{"compound": "dissociation of adsorbed SiO into adsorbed O and Si on Ru(10-15)", "method": "harmonic transition-state theory on RPBE//rev-vdW-DF2", "remark": "the saddle has no imaginary mode on a rigid slab", "200 °C forward rate constant, log10(k/s⁻¹)": 1.0, "300 °C forward rate constant, log10(k/s⁻¹)": 3.0, "400 °C forward rate constant, log10(k/s⁻¹)": 4.5, "common logarithm of the rate constant of the back reaction in s⁻¹ per site, at 300 °C and unit coverages": 0.6, "log10 γ at 300 °C, γ = reaction probability per gas-surface collision": 0.0}